Calculated properties

rutile F$_2$Mg, interstitial P ($\mathrm{P_{i}}$) by G₀W₀@r2SCAN + r2SCAN relaxation energies (remark: a lower state may be missing; the host's gap may be too narrow; not converged with the cell's size; not checked against measurements) → transition level ε(0/+1) measured from the VBM 7.68 eV, transition level ε(−1/0) measured from the VBM 8.40 eV
8-formula-unit perovskite BaTiO$_3$ cell containing 1 Y and 1 Ta in place of Ti atoms, lowest-energy ordering found, stress-free Cm structure, pseudocubic setting with a ≤ b ≤ c, clamped single-domain response at 0 K by r2SCAN+rVV10 with PBEsol's Born charges and ε∞ (remark: this method missed its lab check; the cell is polar, so this may be a frozen ferroelectric's response) → mean static relative permittivity 50.6, total (electronic + ionic) dielectric constant along a 63.9, b-axis static k value 63.9, ε$_c$(0) 24.0
gas-phase dissociation TiPhCl3⁻ → TiPhCl2⁻ + Cl by ωB97M-V//ωB97X-D3(BJ) (remark: not checked against measurements) → energy change on dissociation at 0 K 4.76 eV
H/Si(111) (1 ML, one H on each top Si), surface Si atom (bonded to 3 Si, and to Hf of the adsorbate; 0.2 Å above the adsorbate-free surface's top heavy atom) beside the adsorbed product of the step Si-H* + Hf(NEtMe)4 → Si-Hf(NEtMe)3* + HNEtMe, adsorbed at a surface density of 0.87 × 10¹⁴ per cm² by r2SCAN on r2SCAN+rVV10 geometries (remark: the product may have lower forms) → ground-state partial charge on Si from Bader analysis -0.12 e, atoms-in-molecules (AIM) charge on Si with the core vacancy present and its charge counted -1.44 e
cubic Cu (space group Fm$\bar{3}$m), freestanding 1.24 nm thick membrane with (111) surface orientation, made, 6-monolayer film, J ∥ [1$\bar{2}$1], 300 K by RPBE on rescaled r2SCAN geometries (remark: not checked against measurements) → G$_{ball}$/W (ΔE$_F$ = -0.2 eV) 16.8 G₀/nm, G$_{ball}$/W (ΔE$_F$ = -0.1 eV) 17.2 G₀/nm, G$_{ball}$/W (ΔE$_F$ = +0.1 eV) 17.8 G₀/nm, G$_{ball}$/W (ΔE$_F$ = +0.2 eV) 18.1 G₀/nm
gaseous Co(acac)2, acac: acetylacetonate by PBE0-D3(BJ) → energy of the doublet relative to the quartet 52.7 kJ/mol
gas-phase dissociation SiF2(NHMe) → SiF2 + NHMe by r2SCAN-D4//ωB97X-D3(BJ) (remark: not checked against measurements) → ΔE$_{diss}$(0 K) 2.42 eV
hexagonal CaHg$_2$ (space group P6/mmm), geometry optimized at the r²SCAN level by r2SCAN + spin-orbit coupling + Boltzmann transport with a constant mean free path (remark: not checked against measurements) → Δρ$_⊥$/ρ$_0$ (orbital, averaged over three axes, Bλ = 100 T·nm) 1.3 %, Δρ$_⊥$/ρ$_0$ (orbital, averaged over three axes, Bλ = 1000 T·nm) 30 %, relative resistivity change from orbital motion in a longitudinal magnetic field, averaged over three axes at Bℓ = 100 T nm 0.44 %, relative resistivity change from orbital motion in a longitudinal magnetic field, averaged over three axes at Bℓ = 1000 T nm 10 %
free-standing rutile (P42/mnm) TiO$_2$(101) slab with 6 cation layers, cell: 2×1, cell area: 50 Å², HF uptake: 2 per face per cell by PBEsol on r2SCAN+rVV10 geometries (remark: not checked against measurements; sensitive to the arrangement of H) → absolute difference in E$_{vac}$ between the top and bottom surfaces 0.00 eV
surface-bound Si(CH$_3$)(OC(CH$_3$)(CHC(CH$_3$)(O))) on Ni(111) by RPBE//rev-vdW-DF2 (remark: the same calculation in rev-vdW-DF2 missed its lab check) → reaction energy of formation from gaseous CH$_4$, SiH$_4$, H$_2$O and H$_2$ 6.10 eV
diamond (C), Mg substitutional (MgC), charge 0, spin 1, about C3v symmetry, nucleus: C with 3 C at 1.49 Å and 1 Mg at 1.83 Å, 3.02 Å from the atom with the most spin by HSE06 → A$_{iso}$(¹³C) -3.38 MHz, ¹³C anisotropic hyperfine parameter b (A∥ = a + 2b) 0.01 MHz, atomic spin population (Voronoi partitioning) -0.001 electrons, site-projected net spin of s character (PAW sphere) -0.001 electrons, p-orbital spin population in the atom's PAW sphere -0.001 electrons
a free-standing (001) film of 4 cation layers cut from antipolar orthorhombic (Pbca) ZrO2, indexed on a 10.1 × 5.3 × 5.1 Å cell, bare by LDA on r2SCAN+rVV10 geometries (remark: not checked against measurements) → bulk energy of the parent phase with respect to monoclinic P21/c bulk 26.4 meV per cation
Sb substituted for Si at the (211) twin boundary of C11b-type WSi$_2$, substituted for the most compressed Si atom, one solute atom per 0.85 nm² of grain boundary by r2SCAN (remark: not checked against measurements) → E$_{seg}$ relative to a substitutional site in bulk WSi$_2$ (negative if bound) 0.67 eV
clean (0001) facet of Ru, inhibitor layer of (3-aminopropyl)triethoxysilane (bound by APTES → SiC9H22NO3* + ½ H2), cell footprint 1.57 nm² by optB88-vdW//r2SCAN+rVV10 (remark: r2SCAN+rVV10 missed its lab check on layers' densities and losses) → full-layer coverage, until sites run out or further molecules gain over 2.0 eV less than the first 1.3 molecules per nm²
isolated Os⁰–Au⁰ atom pair, lowest electronic state found, unrestricted calculation by scalar-relativistic ωB97M-V (remark: unlike r2SCAN's) → excess of α over β electrons at an interatomic distance of 2 Å 3, excess of α over β electrons at an interatomic distance of 2.2 Å 3, excess of α over β electrons at an interatomic distance of 2.4 Å 3
loss of one I atom from adsorbed SiH$_3$I to the Mo(321) surface, leaving SiH$_3$* and I* by harmonic transition-state theory on optB88-vdW//rev-vdW-DF2 (remark: the same calculation in rev-vdW-DF2 missed its lab check on barriers; it probably has a faster way to split; no saddle, as the path falls straight to the products; a reactant or product has no intact minimum) → base-10 logarithm of the per-site reverse rate constant in s⁻¹ at 300 °C and unit coverages -6.0
zinc-blende GeSi (space group F-43m), Y on Si's site by r2SCAN with HSE06 band edges (remark: not converged with the cell's size; a charge may not be stable; less sure for a partly filled d or f shell; this method missed its lab check) → transition level ε(0/+1) measured from the VBM 0.30 eV, transition level ε(0/+1) measured down from the CBM 0.79 eV, transition level ε(−1/0) measured from the VBM 0.44 eV, transition level ε(−1/0) measured down from the CBM 0.65 eV
perovskite SrHfO3 with 1 Ga for Hf and 1 Ta for Hf in 8 formula units, lowest arrangement found, stress-free, space group P-1 by r2SCAN+rVV10 (remark: not checked against measurements) → mean distance between strontium and its coordinating neighbours 2.710 angstrom, shortest Sr–ligand distance 2.492 angstrom, effective CN of Sr atoms 8.9, maximum atomic displacement of Sr relative to its ideal position 0.17 angstrom, mean distance between hafnium and its coordinating neighbours 2.070 angstrom, shortest Hf–ligand distance 2.053 angstrom
isolated Ar⁰–Ru⁰ atom pair, lowest-lying state found, measured from the free-atom dissociation limit by scalar-relativistic ωB97M-V (remark: not checked against measurements) → two-body interaction energy at 3.25 Å separation 0.018 eV
non-crystalline Al$_2$O$_3$ with 7.2 F atoms per square nanometre, ligand transfer F* + AlCl(CH3)2 → CH3* + AlFCl(CH3), which hands CH3 to a top Al atom (originally bonded to 2 O and 2 F), simulation cell with a 1.11 nm² cross-section parallel to the surface by transition-state theory on r2SCAN+rVV10 (remark: this method missed its lab check on barriers; a higher saddle may lie on the way; one patch of a glass that a learned potential made; the products lie above the transition state; the surface is metastable, as it has a lower form) → log10 of the rate coefficient in s⁻¹ for crossing the activation barrier from the adsorbed state, 150 °C 0.5, log10 of the rate coefficient in s⁻¹ for crossing the activation barrier from the adsorbed state, 250 °C 2.8, log10 of the rate coefficient in s⁻¹ for crossing the activation barrier from the adsorbed state, 350 °C 4.3
Ge(100) (2×1) reconstructed surface with every dimer atom capped by one H, SnCl4 adsorbed, at a gas pressure of 10 Pa, in a 1.28 nm² simulation cell by transition-state theory on r2SCAN+rVV10 (remark: not checked against measurements) → log₁₀ of the equilibrium fractional surface coverage of the undissociated molecule at 250 °C, reactions excluded -8.6
non-crystalline SiO$_2$, reaction Si-O + H2 → Si-H + H-O of one molecule with one Si-O bond, attack on Si bonded to 4 O, cleaving one typical 1.63 Å bond to O that bridges 2 Si at 128° by transition-state theory on r2SCAN+rVV10 (remark: not checked against measurements; a learned potential made the glass; no tunnelling or back reaction) → log10 of the attempt frequency in s⁻¹ at 900 °C, including the zero-point energy factor 8.9
one As atom filling a single Ir vacancy 0.8 Å beneath the Si-terminated (011) facet of IrSi, axis convention b < a < c, As relaxes away from the substitutional site by BEEF-vdW on rescaled rev-vdW-DF2 geometries (remark: the same calculation in rev-vdW-DF2 missed its lab check on pure metals; metastable, as the impurity lies lower away from the site) → energy change on replacing one iridium atom with arsenic drawn from gaseous AsH$_3$ less 3/2 H$_2$, the removed atom going to solid iridium 0.37 eV
amorphous multicomponent oxide with In, Ga and Zn cations in a mole ratio of 4:2:3, In atom (neighbours O at 2.06, 2.16, 2.18 and 2.29 Å; nearest metal Zn at 3.00 Å; 2.11 Å from the defect) with the most spin in its sphere at an O vacancy (charge +1; the missing O was bonded to 3 In and 1 Zn; nearest metals Zn at 2.0 Å, In at 2.1 Å, In at 2.6 Å, In at 3.1 Å and Zn at 3.6 Å) by r2SCAN (remark: not checked against measurements; a learned potential made the glass; it may ionize in a larger cell; this method's Ga and In couplings were 30 to 70% too small in two measured radicals; the isotropic part lacks core polarization; this form is never the stable one in HSE06) → isotropic hyperfine parameter a for In-115 2590 MHz, weakest principal hyperfine coupling to the indium-115 nucleus 2544 MHz, principal ¹¹⁵In hyperfine coupling constant of intermediate magnitude 2547 MHz, ¹¹⁵In hyperfine coupling tensor principal component (largest in magnitude) 2678 MHz
hexagonal NbPbS$_2$ (space group P6$_3$/mmc), geometry optimized at the r²SCAN level by LAK + Boltzmann transport with a constant mean free path (remark: the same calculation in r2SCAN missed its lab check; so anisotropic that a polycrystal's value can lie far from the mean) → n$_H$(295 K) from the magnitude of the mean Hall coefficient 0.641 ×10²² cm⁻³, Hall mobility μ$_H$ at 295 K per nanometer of mean free path 4.11 cm² V⁻¹ s⁻¹
elementary step Al(N(CH$_3$)$_2$)2(Me-amd)* → Al(N(CH$_3$)$_2$)(Me-amd)* + N(CH$_3$)$_2$* over CoAl(110) with mixed Al/Co termination, Me-amd: N,N'-dimethylacetamidinate by harmonic transition-state theory on RPBE//rev-vdW-DF2 (remark: the program warned about an electronic state; a lower path, on which other bonds change too, may exist) → base-10 logarithm of the per-site reverse rate constant in s⁻¹ at 300 °C and unit coverages -5.2, log10 of the reaction probability per incident gas molecule at 300 °C -19.3
a free-standing (-101) film of 8 cation layers cut from monoclinic (P21/c) HfO2, with 3 HF taken up on each face per 35 Å² cell by PBEsol on r2SCAN+rVV10 geometries (remark: not checked against measurements) → specific surface energy (mean of both faces, relative to the crystal and free HF at 0 K) -0.97 J/m², E − E$_{ref}$ (ref.: bulk monoclinic P21/c with isolated HF at 0 K) -263.5 meV per cation, adsorption energy per HF relative to the bare film (negative if favorable) -1.782 eV
slab model of the orthorhombic Pca21 Hf$_{0.5}$Zr$_{0.5}$O$_2$ (011) surface (free-standing, 8 cation layers), polar axis along [001], Hf and Zr ordered in alternate layers, 1×2 supercell, F⁻ adsorbates (positive face) paired with substitutional F_O (negative face), 3 of each per 75 Å² by r2SCAN on r2SCAN+rVV10 geometries (remark: not checked against measurements) → bulk energy of the parent phase with respect to monoclinic P21/c bulk 54.6 meV per cation, vacuum level difference between the polar faces (positive minus negative) -0.01 eV
elementary step Al(CH$_3$)$_3$* + NiCl$_2$* → Al(CH$_3$)$_3$Cl* + NiCl* on Al/Ni-terminated NiAl(110) by r2SCAN+rVV10//rev-vdW-DF2 (remark: this method puts whole depositions too far uphill) → surface reaction energy ΔE, each adsorbate in its own cell 0.51 eV
bare NiSi(010), in the setting Pnma, whose b is the shortest axis, surface Si atom (bonded to 4 Ni and Si, and to O of the adsorbate; level with the adsorbate-free surface's top heavy atom) beside reacted WOCl4 (split into Cl3OW (on Ni and Si) and Cl (on Si)), coverage 0.89 per nm² by r2SCAN on r2SCAN+rVV10 geometries (remark: the thin slab distorts; the surface is metastable, as it has a lower form; other products may be lower) → ground-state partial charge on Si from Bader analysis 1.00 e, atoms-in-molecules (AIM) charge on Si with the core vacancy present and its charge counted 0.35 e
isolated Tc⁰–Bi⁰ atom pair, lowest electronic state found, unrestricted calculation by scalar-relativistic PBE0 (remark: unlike r2SCAN's) → excess of α over β electrons at an interatomic distance of 0.5 Å 2, excess of α over β electrons at an interatomic distance of 1 Å 0.00, excess of α over β electrons at an interatomic distance of 1.5 Å 0.00, excess of α over β electrons at an interatomic distance of 2.2 Å 2
bare Co(0001), Cl atom (in ClSi; bonded to Si) of reacted Si2Cl6 (split into Cl3Si2 (on Co) and 3 × Cl (on Co)), coverage 1.19 per nm² by r2SCAN ΔSCF on r2SCAN+rVV10 geometries (remark: not checked against measurements; other products may be lower) → BE(Cl 2p3/2) + Φ(adsorbate-free surface) − BE(Cl 2p3/2, Cl bonded to Si in Si$_2$Cl$_6$ gas) -2.29 eV, initial-state part of BE(Cl 2p3/2) + Φ(adsorbate-free surface) − BE(2p3/2 of Si-bonded Cl in Si$_2$Cl$_6$ gas) 0.09 eV, screening term in ΔE$_B$(Cl 2p3/2) relative to Si-bound Cl in Si$_2$Cl$_6$(g), with the adsorbate-free work function φ added to the Fermi-referenced E$_B$ -2.38 eV